Calculated properties

1. FE Hf<sub>0.5</sub>Zr<sub>0.5</sub>O<sub>2</sub>(001) (Pca2_1) between Si-terminated CoSi<sub>2</sub>(001) plates with no voltage across them, 8 cation planes thick, ordered alloy, fluorite-type CoSi2 strained to fit the film, abrupt single-domain model, polarization counted from cubic fluorite, with 1 O added for each outermost cation at its top interface, polarized toward the top interface: r²SCAN+rVV10 (remark: not checked against measurements; the electrode is strained by up to 5.1%; an electrode reconstructed) ratio of the out-of-plane polarization in the middle of the film to that of the bulk 95 %